Simulation summary

compound	space group	system	method	remark	result
Ba3Sc2IrO9	P-3m1	(01-12) surface	DFT-r2SCAN	may be polar	surface energy 1.35 J/m2
Th5Pb3B	P63/mcm	-	DFT-r2SCAN	-	net moment 0.00 μB/atom
tetragonal N₂SnZn	P4̄m2, No. 115	(001) face	DFT-r2SCAN	-	surface energy 1.78 J/m2
triclinic BaCsO₂₀Rb₅Si₈	P1, No. 1	-	DFT-r2SCAN	-	density 3.54 g/cm³; energy above competing phases 48 meV/atom; cohesive energy 5.66 eV/atom
orthorhombic CuRh₅Y₆	Cmmm, No. 65	-	DFT-r2SCAN	-	net moment 0.00 μB/atom
monoclinic AgNa₂PS₄	P2₁, No. 4	(100) face	learned potential, on a structure that it relaxed and DFT didn't	-	adsorption energy of H2O by a learned potential, on a structure that it relaxed and DFT didn't -0.77 eV
tetragonal AlAs₂RbZn	I4̄m2, No. 119	-	DFT-r2SCAN	-	density 4.40 g/cm³; cohesive energy 2.94 eV/atom
monoclinic CdCs₂GeTe₄	C2, No. 5	-	r²SCAN+rVV10	-	change of the mean refractive index with pressure 152.66 10⁻³ per GPa; largest stress-optic coefficient 123.25 per TPa; largest acousto-optic figure of merit for longitudinal sound 1091.3 10⁻¹⁵ s³/kg; largest Brillouin figure n⁷p²/ρv 5719 10⁻⁹ m² s/kg
cubic CaH₆Ni₂Sr	Fm3̄m, No. 225	-	DFT-r2SCAN	-	resistivity times mean free path 13.9 10⁻¹⁶ Ω m²; resistivity times mean free path, along the best axis 13.9 10⁻¹⁶ Ω m²; resistivity times mean free path, along the worst axis 13.9 10⁻¹⁶ Ω m²; spin polarisation of the current, negative for the minority spin 0.00 %
tetragonal KO₁₂Sr₃Ta₂Ti₂	P4/mmm, No. 123	-	DFT-r2SCAN	-	root-mean-square Fermi velocity 3.92 10⁵ m/s
rhombohedral HPd	R3m, No. 160	spin-orbit: if heavy	anisotropic Eliashberg theory in r²SCAN	-	superconducting temperature by anisotropic Eliashberg theory in r2SCAN, with any correction for spin-orbit coupling 2.1 K
monoclinic As₂O₂S	Pc, No. 7	-	r²SCAN+rVV10	-	density 3.34 g/cm³; energy above competing phases 30 meV/atom; cohesive energy 3.87 eV/atom